Computed values

Formula; Space group; Functional; Field gradient Vzz (Fe) [×10²¹ V/m²]; Field gradient's asymmetry (Fe); Field gradient Vzz (Ge) [×10²¹ V/m²]; Field gradient's asymmetry (Ge); Quadrupole coupling size (Ge) [MHz]; Highest NQR line (Ge) [MHz]
FeGe2Mn3; Ibam; r2SCAN; 3.46; 0.86; -3.44; 0.06; 16.3; 2.72